Compound	Space group	System	Method	Calculated band gap [eV]
Mg3Y2CuAu	No. 38	-	HISS+SOC	0.00
Pt6Ni5Si	Cmmm	(010) surface, 17.3 Å film	r²SCAN+rVV10	0.00
ordered Rb2AlIn0.5Ga1.5	No. 8	-	r2SCAN	0.29
Sc3CoIn3Ge2	P-62m	(10-10) surface, 12.1 Å film	LDA	0.00